Simulation summary

diamond cubic Si in Fd-3m, Sb on Si's site next to interstitial H, net spin 0 μB at charge +2 and 1 μB at charge +1 / HSE06 (remark: one charge is never the lowest (negative U); the pair isn't bound at some charges; from an extrapolated curve; such barriers missed their lab check, and real ones can be far lower) / classical capture barrier from the configuration-coordinate curves (electron capture at charge +2): 0.56 eV
monoclinic IGZO in P2/m, Al(Zn)–V(O) complex, cation-ordered model, O sublattice site surrounded by 3 In + 1 Zn at 2.12 Å on average, spin moment 1 μB at charge +2 and 0 μB at charge +1, higher-energy local minimum at charge +1 / r2SCAN (remark: one charge is never the lowest (negative U); the pair isn't bound at some charges; such barriers missed their lab check, and real ones can be far lower) / classical capture barrier from the configuration-coordinate curves (electron capture at charge +2): 0.05 eV / Marcus capture barrier (electron capture at charge +2): 0.06 eV / classical capture barrier from the configuration-coordinate curves (hole capture at charge +1): 0.14 eV / Marcus capture barrier (hole capture at charge +1): 0.24 eV
beta-silicon nitride, Ir(i), total magnetic moment 1 μB for q = 0 and 0 μB for q = -1 / HSE06 (remark: the carrier changes its orbital on the way; from an extrapolated curve; such barriers missed their lab check, and real ones can be far lower) / classical capture barrier from the configuration-coordinate curves (hole capture at charge -1): 0.75 eV
wurtzite gallium nitride, N(Ga), total magnetic moment 1 μB for q = +1 and 0 μB for q = 0 / DD-r2SCAN (remark: such barriers missed their lab check, and real ones can be far lower) / classical capture barrier from the configuration-coordinate curves (electron capture at charge +1): 0.58 eV / Marcus capture barrier (electron capture at charge +1): 0.31 eV / Marcus capture barrier (hole capture at charge 0): 0.72 eV